Computed values

(11-20) PbSiGe2 surface (R3m), 6.3 Å film | GGA-PBE | density of states within about 0.2 eV of the Fermi energy 0.505 states/eV per atom